| compound | symmetry | functional | bulk modulus [GPa] |
|---|---|---|---|
| V3CrFe2 | Cmmm | r²SCAN | 104 |
| NdPd2Ge | Pnma | r²SCAN | 117 |
| Sc6NiSn2 | P-62m | r²SCAN | 77 |
| NbW4Ir5 | P4/mmm | r²SCAN | 340 |
| K2Mo2O5(C2O4)2·2H2O | P21/c | r2SCAN+U+rVV10 | 26 |
| double perovskite Sr2GaTaO6 | Fm-3m | r²SCAN | 183 |
| Y2WO6 | P42/mnm | r²SCAN | 176 |
| MgRu3Si2 | P4/mmm | r²SCAN | 198 |
| ScHfCu2Sn2 | P3m1 | r²SCAN | 103 |
| Sr2LaSb2 | P-3m1 | r2SCAN+rVV10 | 37 |
| BaZrS3 | C2/m | r2SCAN+rVV10 | 46 |
| HfNiIrPt | Pmmm | r²SCAN | 244 |
| TaRu3 | I4/mmm | r²SCAN | 295 |
| VSbS3 | Pnma | r2SCAN+rVV10 | 42 |
| Na2BaPa2O7 | I4/mmm | r²SCAN | 89 |
| Zr6CoGa2 | P-62m | r²SCAN | 114 |
| ScCo4P2 | P42/mnm | r²SCAN | 190 |
| YPtAuZn | R3m | r²SCAN | 106 |
| Sr3Mg4Sn4 | Immm | r²SCAN | 42 |
| Ag2Ga2TeS3 | C2 | r²SCAN | 59 |
| SrPd | Pnma | r²SCAN | 44 |
| SrVF6 | P-1 | r2SCAN+U | 50 |
| Ca2CoGa4Ge2 | I4/mmm | r²SCAN | 71 |
| V2Se3 | P-1 | r²SCAN | 67 |
| Zr6SnC | R-3 | r²SCAN | 108 |
| MgHfPd2Ga2 | P-3m1 | r²SCAN | 103 |
| Sr2MgNi4Ge3 | P-4m2 | r²SCAN | 88 |
| BaAuGe3 | I4mm | r²SCAN | 69 |
| ZnSc6S5 | C2/m | r²SCAN | 95 |
| Pd2P2O7 | C2/c | r²SCAN | 62 |
| CaLaPd4Ge2 | P-6m2 | r²SCAN | 79 |
| NbNi2Cu | Pmmn | r²SCAN | 214 |